According to PBE, MgSr (Pm3̄m, no. 221) (at 1 GPa) has an a of 4.120 angstrom, a density of 2.657 g/cm³, an average distance from each atom to its closest neighbor of 3.568 angstrom, a d_min(Sr–first shell) of 3.568 angstrom, a longest Sr bond length in the first coordination shell of 3.568 angstrom and a volume change of -4.511 %.